Simulation summary

DFT-r2SCAN run on Sr4Pd5PtP6 [Immm, No. 71] finished: unscreened Drude plasma frequency ħω_p = 3.03 eV, lowest principal unscreened plasma frequency = 1.92 eV, lowest plasmon energy ħω_pl = 14.56 eV, αs (opaque sample) = 55 %, T_vis of a 10 nm film = 42 %, hyperbolic bandwidth = 0.00 eV
DFT-r2SCAN run on Sr2Ni3ZnAs4 [P-4m2] finished: unscreened Drude plasma frequency ħω_p = 3.56 eV, lowest principal unscreened plasma frequency = 2.37 eV, lowest plasmon energy ħω_pl = 15.29 eV, αs (opaque sample) = 49 %, T_vis of a 10 nm film = 55 %, hyperbolic bandwidth = 0.00 eV